DFT results

* Ce-doped polar orthorhombic (Pca2_1) HfO2 with Ce on 12.5% of cation sites, the dopants filling adjacent cation planes normal to the polar phase's c axis in turn, unstressed, Hf28Ce4O64 simulation cell, uniform polarization switching through a tetragonal intermediate structure: r²SCAN+rVV10 average volume per cation in the transition-state structure 34.05 Å³, calculated bandgap (at the transition state) 2.49 eV
* wurtzite GaN with 4.17% Ca and 4.17% Zr on the cation sublattice, zero stress, single Ga44Ca2Zr2N48 SQS, homogeneous polarization switching via the nonpolar h-BN-like phase: r²SCAN+rVV10 average volume per cation in the transition-state structure 22.81 Å³, c/a (TS) 1.399, calculated bandgap (at the transition state) 1.80 eV
* tetragonal (P42/nmc) Hf0.5Zr0.5O2 with Ge on 3.12% of the cation sites, stress-free, one quasi-random Zr16Hf15GeO64 cell: r²SCAN+rVV10 V per cation 33.20 Å³
* polar orthorhombic (Pca21) Hf0.5Zr0.5O2 with Gd on 6.25% of the cation sites, Sc on 6.25% of the cation sites and compensating vacancies on 3.12% of the O sites, stress-free, one quasi-random Hf14Zr14Gd2Sc2O62 cell: r²SCAN+rVV10 (remark: the polar phase is strongly distorted) V per cation 33.82 Å³, average anion off-centering along the polar direction, relative to the fluorite sites 0.186 angstrom
* wurtzite GaN with Sc on 41.7% of the cation sites, (0001) film at 0% biaxial strain, one quasi-random Ga28Sc20N48 cell, uniform polarization reversal through the layered hexagonal structure: r²SCAN+rVV10 average volume per cation in the transition-state structure 22.97 Å³, c/a (TS) 1.433, calculated bandgap (at the transition state) 2.21 eV
* layered hexagonal (held flat) Zn0.67Mg0.33O with Na on 4.17% of the cation sites and compensating vacancies on 2.08% of the O sites, stress-free, one quasi-random Zn30Mg16Na2O47 cell: r²SCAN+rVV10 V per cation 22.42 Å³, axial ratio 1.249
* polar orthorhombic (Pca21) ZrO2 with Y on 6.25% of the cation sites and compensating vacancies on 1.56% of the O sites, (001) film at +2% biaxial strain, one quasi-random Zr30Y2O63 cell, uniform polarization reversal through the tetragonal structure: r²SCAN+rVV10 (remark: the tetragonal structure is no minimum here, so the path may pass by others) average volume per cation in the transition-state structure 35.26 Å³, calculated bandgap (at the transition state) 4.07 eV
* wurtzite AlN with 25% Mg and 12.5% Ta on the cation sublattice, zero stress, single Al30Mg12Ta6N48 SQS, homogeneous polarization switching via the nonpolar h-BN-like phase: r²SCAN+rVV10 average volume per cation in the transition-state structure 21.62 Å³, c/a (TS) 1.335, calculated bandgap (at the transition state) 1.68 eV
* Mg-doped tetragonal (P42/nmc) ZrO2 with Mg on 6.25% of cation sites and compensating vacancies on 3.12% of O sites, in-plane lattice fixed to the polar phase's (111) plane at -2% biaxial strain, most stable orientation of this phase, one Zr30Mg2O62 special quasirandom structure: r²SCAN+rVV10 V per cation 33.07 Å³, mean in-plane stress (tensile positive) -2.5 GPa
* zinc blende AlN with Er on 33.3% of the cation sites, stress-free, one quasi-random Al32Er16N48 cell: r²SCAN+rVV10 V per cation 24.87 Å³
* tetragonal (P42/nmc) ZrO2 with La on 6.25% of the cation sites and Nb on 6.25% of the cation sites, clamped to the polar phase's (001) plane at 0% biaxial strain, in its own lowest orientation, one quasi-random Zr28La2Nb2O64 cell: r²SCAN+rVV10 V per cation 34.53 Å³, mean in-plane stress (tensile positive) 1.1 GPa
* antipolar o-Hf0.5Zr0.5O2 (Pbca) with 6.25% Al cation substitution compensated by 1.56% vacancies on the O sublattice, in-plane lattice fixed to the polar phase's (111) plane at -3% biaxial strain, most stable orientation of this phase, one Hf15Zr15Al2O63 special quasirandom structure: r²SCAN+rVV10 V per cation 32.01 Å³, mean in-plane stress (tensile positive) -11.4 GPa
* HfO2 (Pca2₁), (011)-oriented film, -3% biaxial strain: r²SCAN+rVV10 V per cation 32.04 Å³, average anion off-centering along the polar direction, relative to the fluorite sites 0.301 angstrom, mean in-plane stress (tensile positive) -12.9 GPa
* zincblende Ga0.75Sc0.25N with 2.08% Lu cation substitution, no applied stress, one SQS realization with cell contents Ga35Sc12LuN48: r²SCAN+rVV10 V per cation 24.27 Å³
* wurtzite GaN with Zr on 6.25% of the cation sites and compensating vacancies on 2.08% of the cation sites, stress-free, one quasi-random Ga44Zr3N48 cell, uniform polarization reversal through the layered hexagonal structure: r²SCAN+rVV10 average volume per cation in the transition-state structure 22.67 Å³, c/a (TS) 1.427, calculated bandgap (at the transition state) 1.82 eV
* B-doped wurtzite AlN with B on 4.17% of cation sites, (0001) thin film, in-plane biaxial strain 0%, one Al46B2N48 quasirandom supercell, homogeneous ferroelectric switching along the path through the planar h-BN-like configuration: r²SCAN+rVV10 average volume per cation in the transition-state structure 18.45 Å³, c/a (TS) 1.455, calculated bandgap (at the transition state) 4.12 eV
* Y-doped wurtzite GaN with Y on 33.3% of cation sites, (0001) film under 0% biaxial strain, one quasirandom Ga32Y16N48 supercell, lowest of the unconstrained polarization-reversal paths found, 48 f.u. reversed: r²SCAN+rVV10 average volume per cation in the transition-state structure 27.07 Å³, c/a (TS) 1.594, calculated bandgap (at the transition state) 2.03 eV
* polar o-Hf0.5Zr0.5O2 with 6.25% of the cations replaced by Si, (111) film, -1% biaxial strain, Hf15Zr15Si2O64 SQS cell, homogeneous polarization switching via Pbcm with O crossing the cation planes: r²SCAN+rVV10 average volume per cation in the transition-state structure 32.67 Å³, calculated bandgap (at the transition state) 4.40 eV
* Hf0.5Zr0.5O2:(Y,Ta) in the polar Pca2₁ phase, on 6.25% and 6.25% of cation sites respectively, film orientation (001), +2% biaxial strain, Hf14Zr14Y2Ta2O64 simulation cell, one quasi-random structure: r²SCAN+rVV10 V per cation 34.63 Å³, average anion off-centering along the polar direction, relative to the fluorite sites 0.259 angstrom, mean in-plane stress (tensile positive) 8.0 GPa
* rock salt Al0.83Sc0.17N with Ga on 50% of the cation sites, stress-free, one quasi-random Ga24Al16Sc8N48 cell: r²SCAN+rVV10 V per cation 18.67 Å³
* polar orthorhombic (Pca21) HfO2 with Ba on 3.12% of the cation sites and compensating vacancies on 1.56% of the O sites, (001) film at -3% biaxial strain, one quasi-random Hf31BaO63 cell, uniform polarization reversal with the polar and spacer layers swapping roles: r²SCAN+rVV10 average volume per cation in the transition-state structure 32.11 Å³, calculated bandgap (at the transition state) 4.57 eV
* wurtzite GaN with La on 4.17% of the cation sites, stress-free, one quasi-random Ga46La2N48 cell, lowest unconstrained path found for polarization reversal in 48 formula units: r²SCAN+rVV10 average volume per cation in the transition-state structure 23.86 Å³, c/a (TS) 1.649, calculated bandgap (at the transition state) 2.02 eV
* Sc-doped tetragonal (P42/nmc) Hf0.5Zr0.5O2 with Sc on 18.8% of cation sites and compensating vacancies on 4.69% of O sites, no applied stress, one SQS realization with cell contents Hf13Zr13Sc6O61: r²SCAN+rVV10 (remark: the tetragonal cell is distorted, and is tetragonal only on average; nearer to cubic than to tetragonal) V per cation 32.78 Å³
* Gd-doped wurtzite Al0.75Sc0.25N with Gd on 12.5% of cation sites, no applied stress, one SQS realization with cell contents Al30Sc12Gd6N48: r²SCAN+rVV10 V per cation 24.18 Å³, axial ratio 1.522, u_avg (wurtzite internal parameter) 0.3974
* Er-doped tetragonal (P42/nmc) ZrO2 with Er on 18.8% of cation sites and compensating vacancies on 4.69% of O sites, no applied stress, one SQS realization with cell contents Zr26Er6O61: r²SCAN+rVV10 (remark: nearer to cubic than to tetragonal) V per cation 33.91 Å³
* Hf0.5Zr0.5O2:(La,Ta) in the polar Pca2₁ phase, on 3.12% and 3.12% of cation sites respectively, unstressed, a single quasi-random Hf15Zr15LaTaO64 supercell, uniform P reversal in which polar and spacer layers trade places: r²SCAN+rVV10 (remark: another path to the same state is lower) average volume per cation in the transition-state structure 36.03 Å³, calculated bandgap (at the transition state) 4.60 eV
* In-doped wurtzite GaN with In on 50% of cation sites, no applied stress, one SQS realization with cell contents Ga24In24N48: r²SCAN+rVV10 V per cation 26.50 Å³, axial ratio 1.619, u_avg (wurtzite internal parameter) 0.3784
* Hf0.5Zr0.5O2:(Y,W) in the polar Pca2₁ phase, on 12.5% and 6.25% of cation sites respectively, no applied stress, one SQS realization with cell contents Hf13Zr13Y4W2O64: r²SCAN+rVV10 V per cation 34.12 Å³, average anion off-centering along the polar direction, relative to the fluorite sites 0.270 angstrom
* antipolar o-Hf0.5Zr0.5O2 (Pbca) with 3.12% Co cation substitution compensated by 1.56% vacancies on the O sublattice, no applied stress, one SQS realization with cell contents Zr16Hf15CoO63: r²SCAN+rVV10 V per cation 33.27 Å³, M_tot per cell (spin only, FM start) 3 μB
* polar orthorhombic (Pca21) Hf0.5Zr0.5O2 with Mg on 3.12% of the cation sites and compensating vacancies on 1.56% of the O sites, (001) film at 0% biaxial strain, one quasi-random Zr16Hf15MgO63 cell, uniform polarization reversal with oxygen crossing the cation planes, through Pbcm: r²SCAN+rVV10 average volume per cation in the transition-state structure 32.81 Å³, calculated bandgap (at the transition state) 3.93 eV
* Mg-doped tetragonal (P42/nmc) HfO2 with Mg on 3.12% of cation sites and compensating vacancies on 1.56% of O sites, in-plane lattice fixed to the polar phase's (111) plane at +2% biaxial strain, most stable orientation of this phase, one Hf31MgO63 special quasirandom structure: r²SCAN+rVV10 (remark: the tetragonal cell is distorted, and is tetragonal only on average) V per cation 33.61 Å³, mean in-plane stress (tensile positive) 2.2 GPa
* polar orthorhombic (Pca21) Hf0.5Zr0.5O2 with Gd on 3.12% of the cation sites and Ta on 3.12% of the cation sites, stress-free, one quasi-random Hf15Zr15GdTaO64 cell, uniform polarization reversal through the tetragonal structure: r²SCAN+rVV10 (remark: 4f levels left out) average volume per cation in the transition-state structure 33.72 Å³, calculated bandgap (at the transition state) 4.36 eV